otherwise H-passivated Ge(110) surface, reaction SiH3* + H* → SiH2* + H2(g) (elimination from an adsorbed fragment; the group's H leaves with the other site's H) at two bonded surface atoms (Ge-SiH3 and Ge-H), 1.36 nm² slab cell | r2SCAN+rVV10 (remark: other bonds change too) | change in the reaction energy on including ZPE, with the products fully separated -0.13 eV
molybdenum silicide MoSi2 (I4/mmm), randomly distributed O interstitials, N_defects/N_sites = 3.2/100 | PBEsol | theoretical density 6.26 g/cc | relative volume difference from the pristine crystal with the same number of sites (uncertain by 0.5 percentage points or more) 2.4 %
Sr-substituted SrHfO3 perovskite (1 Sr replacing Hf, 1 O vacancy, 8-f.u. cell), lowest-energy configuration found, zero stress, space group P1, pseudocubic axes with a ≤ b ≤ c | r2SCAN+rVV10 (remark: not checked against measurements; includes local shifts around the defects) | mean Hf polar displacement ⟨u_a⟩ 0.056 Å | b component of the average Hf polar displacement 0.014 Å | average polar displacement of Hf along c 0.031 Å | ionic polarisation using formal charges 11.5 μC cm⁻²
a-In-Ga-Zn-O (In:Ga:Zn = 1:2:1) containing an O_i defect, at a site where it rests at charge 0 as a peroxide ion, with O bonded to Ga at 1.91 Å, Zn at 1.94 Å, and O bonded to Ga at 1.87 Å | HSE06 (remark: a learned potential made the glass; not checked against measurements, and a related check on crystals missed; one site in one model) | ε(0/2−) − E_v 1.66 eV
gaseous CFCl2I, name: dichlorofluoroiodomethane | binary-encounter-Bethe (BEB) theory on Hartree-Fock orbitals with an ωB97M-V threshold (remark: not checked against measurements) | electron-impact ionization rate constant (Maxwellian EEDF, T_e = 2 eV) 3.4e-16 m³/s | electron-impact ionization rate constant (Maxwellian EEDF, T_e = 3 eV) 2.8e-15 m³/s | electron-impact ionization rate constant (Maxwellian EEDF, T_e = 5 eV) 1.8e-14 m³/s | electron-impact ionization rate constant (Maxwellian EEDF, T_e = 10 eV) 9.2e-14 m³/s
gaseous GeH3(NH2), name: aminogermane | r2SCAN-D4//ωB97X-D3(BJ) (remark: not checked against measurements) | VIE 9.51 eV | ionization energy (adiabatic) 8.88 eV
Pd adatom on free-standing 1L 1H-WSe2 with a WSe6 nanopore (one W and all six Se bonded to it absent) | r2SCAN+rVV10 (remark: this method missed its lab check; the empty opening is metastable) | −ΔE_ads at the most stable site, relative to the free atom 5.26 eV | saddle-point energy for passing through, measured from the free-atom limit -5.14 eV | most favorable site energy measured from bulk palladium -0.82 eV | E_f of the penetration transition state (μ_Pd = bulk Pd) -0.71 eV | energy of the most strongly bound site measured from the adatom state on the pristine sheet -3.00 eV | transition-state energy for passing through the sheet, relative to an adatom on the pristine sheet -2.89 eV
H-covered Co(0001) (1 ML, fcc sites), reaction BuSH → SBu* + H* (by S-H scission; BuSH = butanethiol), 0.84 nm² supercell, gas pressure 10 Pa | transition-state theory on optB88-vdW//r2SCAN+rVV10 (remark: r2SCAN+rVV10 missed its lab check on sticking probabilities; assumes that the H is carried off) | log10(net TOF / s⁻¹) at 150 °C, without competing reactions -5.5 | log10(net TOF / s⁻¹) at 250 °C, without competing reactions -4.7 | log10(net TOF / s⁻¹) at 350 °C, without competing reactions -4.1 | log10(net TOF / s⁻¹) at 450 °C, without competing reactions -3.6
a free-standing (100) film of 6 cation layers cut from monoclinic (P21/c) ZrO2, with 1 × (O replaced by 2 Cl) on each face per 28 Å² cell | HSE06 on r2SCAN+rVV10 geometries (remark: not checked against measurements; the k-mesh can miss a band edge) | average bulk-based EA of the two surfaces 4.44 eV
amorphous indium gallium zinc oxide with an atomic ratio of In:Ga:Zn = 1:3:2, O atom (bonded to 2 Ga and 2 Zn; 2.81 Å from the defect) at interstitial H (charge -1; as H on metal; nearest metals Zn at 1.6 Å, In at 2.1 Å, Ga at 2.4 Å, Ga at 3.1 Å and Ga at 3.2 Å) | r²SCAN (remark: not checked against measurements; a learned potential made the glass; usually not the lowest form at this charge; includes a lasting rearrangement of the glass; without the cell's charged background, about 0.2 eV higher per unit of positive charge; with the core hole its sign may differ) | O 1s BE shift (initial state only) vs. mean O BE of the defect-free film 0.67 eV | initial-state chemical shift of the O 1s XPS binding energy from the same atom's defect-free value -0.09 eV
Sn–N bond breaking by HF2⁻(aq) in the Sn(OH)3-NHSn(OH)3 cluster model of an oxidized Sn nitride surface, microsolvated by 3 extra waters, 1 mol/L etchant, metal binds the entering ligand first | r2SCAN-D4/SMD//B3LYP-D4 (remark: this method missed its lab check; the metal has fewer neighbors than in many solids, so may react far more easily than its film; the metal may hold too few waters; ωB97M-V's barriers on metals are below measured ones; forms with a further bridge, which can be much lower, were left out) | Gibbs free energy of activation ΔG‡ at 25 °C for the greatest climb from the reactants or any previously reached minimum 60.7 kJ mol⁻¹ | log10 of the pseudo-first-order Eyring rate constant per bond in s⁻¹ at 25 °C and 1 mol/L etchant 2.2
an isolated pair of neutral Ne and Pb atoms, lowest electronic state found, positive if the Pb end is positive | scalar-relativistic r2SCAN | dipole moment at a separation of 0.25 Å -4.79 D | dipole moment at a separation of 0.3 Å -4.74 D | dipole moment at a separation of 0.35 Å -1.50 D | dipole moment at a separation of 0.4 Å -1.56 D | dipole moment at a separation of 0.45 Å -0.45 D | dipole moment at a separation of 0.5 Å 0.87 D
HCl(ads) + O(ads) → OH(ads) + Cl(ads) on Co/Si-terminated CoSi(100) | r2SCAN+rVV10//rev-vdW-DF2 (remark: the same calculation in rev-vdW-DF2 missed its lab check; the energy of spin polarization is rev-vdW-DF2's; no saddle, as the path falls straight to the products; the slab's lower magnetic state isn't used) | activation energy along the proposed path, from separately adsorbed reactants 0.15 eV
amorphous indium gallium zinc oxide with an atomic ratio of In:Ga:Zn = 3:1:2, Ga atom (bonded to 4 O; 3.64 Å from the defect) at an O vacancy (charge +2; the missing O was bonded to 2 In and 1 Zn; nearest metals Zn at 2.0 Å, In at 2.3 Å, In at 2.6 Å, Ga at 3.2 Å and Zn at 3.3 Å) | HSE06 on r2SCAN geometries (remark: such values missed their lab check; a learned potential made the glass) | gallium-71 quadrupolar coupling C_Q -12.9 MHz
gas-phase dissociative ionization e⁻ + GeHMe → GeMe⁺ + H + 2 e⁻ | CCSD(T)//ωB97X-D3(BJ) (remark: not checked against measurements) | thermochemical threshold E_th(0 K) 9.92 eV
silver interstitial in amorphous Cu50Ta50, initially placed in the largest voids and relaxed, averaged over sites | r²SCAN (remark: not checked against measurements; a learned potential made the glass) | formation energy with μ_Ag = E(bulk Ag) 1.11 eV | solution energy at the saddle point of the lowest-barrier hop, relative to bulk Ag 2.39 eV